TaN(100) (cubic, clean, distorted), C atom (bonded to F and 2 C, and to Ta of the surface) of intact adsorbed hexafluorobutadiene, adsorbed at an areal density of 0.65/nm² by r2SCAN on r2SCAN+rVV10 geometries (remark: the thin slab distorts; the surface is metastable, as it has a lower form; at best metastable, as a reacted form is lower) → initial-state Bader charge of C (no core hole) 0.42 e, Bader charge of C with the core hole (hole charge included) -0.51 e, number of electrons gained by the adsorbate on core-hole formation from Bader analysis, which overestimates the charge transfer 0.85
amorphous indium gallium oxide with an atomic In:Ga ratio of 2:1, O atom (bonded to 3 In and 1 Ga; 2.95 Å from the defect) at an O vacancy holding one H (charge +1; as H on metal; the missing O was bonded to 4 In; nearest metals In at 2.2 Å, In at 2.2 Å, In at 2.4 Å, In at 2.6 Å and In at 3.6 Å) by HSE06 on r2SCAN geometries (remark: such values missed their lab check; a learned potential made the glass) → ¹⁷O quadrupolar coupling constant C_Q -1.43 MHz